HSE06@PBE predicts that BaPbHf2O6 (P4/mmm) has a computed band gap of 4.87 eV.